DFT results

DFT (r2SCAN) predicts that Li2AgPdF6 (space group P1) has an electron band mass of 4.90 m_0.